Computed values

PET-OMat-S+D3(BJ) (machine-learned potential) predicts that tetragonal ordered Cs0.5K0.5MgSb (P4mm) has a formation energy of -0.57 eV/atom.
r2SCAN+SOC predicts that rhombohedral SrMgZn2 (R-3m) has a formation energy of -0.17 eV/atom.
LDA gives monoclinic ZnCd2Al3Bi3S3 (Cm) (remark: doubtful: it includes the strain energy of another functional's geometry) a formation energy of -0.30 eV/atom.
PET-MAD-S 1.6 (machine-learned potential) gives orthorhombic Ca2PdGe (Amm2) a formation energy of -0.73 eV/atom.
PBEsol+D3(BJ) predicts that orthorhombic CsRbLi4F6 (Cmmm) has a formation energy of -3.03 eV/atom.
BLYP gives tetragonal SrMgMnPt2 (I-4m2) (remark: not the ground state) a formation energy of -0.85 eV/atom.
r2SCAN-L gives trigonal Ta4Ti2C3 (P3m1) (remark: doubtful: it includes the strain energy of another functional's geometry) a formation energy of -0.67 eV/atom.
PET-OMat-S (machine-learned potential) gives Ta2TiMo3 (P4/mmm) a formation energy of -0.13 eV/atom.
r2SCAN+rVV10 predicts that tetragonal Mg2AuRh (P4/mmm) has a formation energy of -0.58 eV/atom.
rev-vdW-DF2 gives cubic IrAsSe (P2_13) a formation energy of -0.45 eV/atom.
r²SCAN predicts that rhombohedral Cr3MoRu2 (R-3m) has a formation energy of 0.28 eV/atom.
PBEsol predicts that orthorhombic Sr2OsRuFe2Si4 (C222) (remark: not the ground state) has a formation energy of -0.49 eV/atom.
r2SCAN+D3(BJ)-ATM predicts that Ti6Al2N (P-3m1) has a formation energy of -0.74 eV/atom.
HSE06 gives cubic Sc2NiZn (Fm-3m) (remark: doubtful: it includes the strain energy of another functional's geometry) a formation energy of -0.42 eV/atom.
AM05 predicts that tetragonal La10CuAu (I4/mmm) (remark: doubtful: it includes the strain energy of another functional's geometry) has a formation energy of -0.11 eV/atom.
vdW-DF2 gives monoclinic Ba6Sn2PbGe3 (C2) (remark: doubtful: it includes the strain energy of another functional's geometry) a formation energy of -0.61 eV/atom.
PET-OMAD-S (machine-learned potential) predicts that Cr3Si-type Nb3Sb has a formation energy of -0.33 eV/atom.
SCAN+rVV10 gives tetragonal VSiW (I4mm) a formation energy of -0.21 eV/atom.
r²SCAN gives tetragonal ordered W0.5Mo0.5Si2 (P4/nmm) a formation energy of -0.39 eV/atom.
TM gives orthorhombic TiTa2C3 (Immm) a formation energy of -0.84 eV/atom.
HSE06 predicts that BaSc2Y (P4/mmm) has a formation energy of 0.27 eV/atom.
rMS-RPBEl predicts that orthorhombic ordered Ba2InAl0.5Ga0.5O5 (Imm2) has a formation energy of -2.25 eV/atom.
LDA predicts that rhombohedral Nb3WO6 (R3) (remark: doubtful: it includes the strain energy of another functional's geometry) has a formation energy of -2.40 eV/atom.
r²SCAN gives monoclinic Li2BiSbTe4 (P2/m) a formation energy of -0.55 eV/atom.